DFT results

formula; space group; case; functional; remark; result
Zr4Co7Ge6; Im-3m; Ta substituting for Zr, 1 in 8; PBE; -; density of states within about 0.4 eV of the Fermi energy 0.578 states/eV per atom
Heusler Co2MnSi; Fm-3m; -; PW91; doubtful: the average over energy may be far from the value at the Fermi level itself, and can even change the other way; spin polarization ratio near the Fermi energy 51.06 %
PtAg3Cu4; Cm; -; PBEsol; -; density of states within about 0.4 eV of the Fermi energy 0.319 states/eV per atom
TaSe2; P6_3/mmc; P at the Se position, 1 in 16; PBE+D3(BJ); -; "lattice constant a 3.421 Å; c lattice constant 12.60 Å; mean dopant–neighbour distance over the 3 closest atoms 2.448 Å; per-atom volume change ΔV/V0 -0.805 %"